DFT (r2SCAN) run on ordered CuAlSe0.5S0.5Te [C2, monoclinic], under uniaxial strain of +1.5% in the [010] direction (remark: doubtful) finished: average ε∞ = 7.607, zero-frequency electronic refractive index (directional average) = 2.758
HLE16 run on sodium cadmium orthophosphate [I-4, tetragonal], +1.5% isotropic strain within the (100) plane finished: average ε∞ = 2.146, zero-frequency electronic refractive index (directional average) = 1.465
r2SCAN+D4 run on Mg2AlGa3O8 [R-3m] finished: average ε∞ = 3.300, zero-frequency electronic refractive index (directional average) = 1.817, birefringence n∥ − n⊥ relative to the optic axis = -0.027
DFT (r2SCAN) run on fergusonite lutetium orthoniobate [C2/c, monoclinic] finished: average ε∞ = 4.620, zero-frequency electronic refractive index (directional average) = 2.150
DFT-PBEsol run on ordered Mg0.5Cd0.25Zn0.25Te [Cm, monoclinic] finished: average ε∞ = 7.009, zero-frequency electronic refractive index (directional average) = 2.647
SG4 run on Sc2InF7 [Cmmm] finished: average ε∞ = 2.984, zero-frequency electronic refractive index (directional average) = 1.727
r2SCAN+D3(BJ) run on wurtzite-derived N3PZn2, under uniaxial strain of -1% in the [100] direction finished: average ε∞ = 5.018, zero-frequency electronic refractive index (directional average) = 2.240
r2SCAN+D3(BJ)-ATM run on barium dioxide [Immm, orthorhombic] finished: average ε∞ = 3.221, zero-frequency electronic refractive index (directional average) = 1.795 [measured: BaO2 (I4/mmm): refractive index 1.85 (at 589 nm, greatest principal value)]
AK13 run on BrClFr [C2/m, monoclinic], pressurized to 2 GPa finished: average ε∞ = 3.188, zero-frequency electronic refractive index (directional average) = 1.785
r2SCAN+D3(BJ) run on AuBiCsK [Ama2, orthorhombic] finished: average ε∞ = 7.548, zero-frequency electronic refractive index (directional average) = 2.747
DFT (r2SCAN) run on CsRbCd2P2 [P4mm] (remark: doubtful) finished: average ε∞ = 7.467, zero-frequency electronic refractive index (directional average) = 2.732
DFT-PBEsol run on indium sulphide [C2/c, monoclinic] (remark: doubtful) finished: average ε∞ = 9.360, zero-frequency electronic refractive index (directional average) = 3.059 [measured: In2S3 (β, I41/amd): electronic permittivity 6.5 (300 K, n-type); In2S3 (γ, P-3m1): refractive index 3.06 (300 K, As-doped)]
DFT-PBEsol run on AgAl2CuSe4 [I-42m, tetragonal] (remark: doubtful) finished: average ε∞ = 8.212, zero-frequency electronic refractive index (directional average) = 2.866
DFT-PBEsol run on Ca3MgTe4 [P-43m, cubic] finished: average ε∞ = 4.615, orientation-averaged phonon thermal conductivity at room temperature = 1.338 W/mK, direction-averaged lattice contribution to the thermal conductivity at room temperature with every element isotopically pure = 1.348 W/mK, zero-frequency electronic refractive index (directional average) = 2.148, birefringence n∥ − n⊥ relative to the optic axis = 0.000
DFT-PBEsol run on Ca2H5Ir [I4mm, tetragonal] (remark: doubtful) finished: average ε∞ = 7.181, zero-frequency electronic refractive index (directional average) = 2.680
DFT (r2SCAN) run on FH2K3 [P-3m1, trigonal] finished: average ε∞ = 2.353, zero-frequency electronic refractive index (directional average) = 1.534, birefringence n∥ − n⊥ relative to the optic axis = -0.012
GAM run on AlGa2N4Y [I-4, tetragonal] finished: average ε∞ = 5.855, zero-frequency electronic refractive index (directional average) = 2.420, birefringence n∥ − n⊥ relative to the optic axis = 0.017
DFT (r2SCAN) run on AlCGa3O4 [Cc, monoclinic] finished: average ε∞ = 3.604, zero-frequency electronic refractive index (directional average) = 1.898
DFT-PBEsol run on Cs2F6Li3Na [C2, monoclinic] finished: average ε∞ = 2.338, zero-frequency electronic refractive index (directional average) = 1.529
r2SCAN+D3(BJ)-ATM run on CdF6RbSb [P312, trigonal] finished: average ε∞ = 2.297, zero-frequency electronic refractive index (directional average) = 1.516, birefringence n∥ − n⊥ relative to the optic axis = -0.124
DFT-PBEsol run on half-Heusler CoGeNb finished: average ε∞ = 22.55, zero-frequency electronic refractive index (directional average) = 4.749, birefringence n∥ − n⊥ relative to the optic axis = 0.000
HLE16 run on Br2F2PdRb2 [Pmm2, orthorhombic] finished: average ε∞ = 2.428, zero-frequency electronic refractive index (directional average) = 1.558
DFT-PBEsol run on Br5Cs3RbTl [P1, triclinic] finished: average ε∞ = 2.982, zero-frequency electronic refractive index (directional average) = 1.727
r2SCAN+D4 run on BaCa2O4Zn [Cmmm, orthorhombic] finished: average ε∞ = 4.101, zero-frequency electronic refractive index (directional average) = 2.025